Computed values

Within PBE+D3(BJ), MoN (space group I4/mmm, tetragonal) is found to have a density of electronic states g(E) within roughly 0.2 eV on either side of the Fermi level of 0.459 states/eV per atom, a mean carrier speed at the Fermi energy of 4.853 10⁵ m/s and a total energy with respect to the NiAs structure type of 322.9 meV/atom. Within PBE, Al3Pt6MnCa (space group P6_3/mmc, hexagonal) is found to have a heat of formation of -0.75 eV atom⁻¹.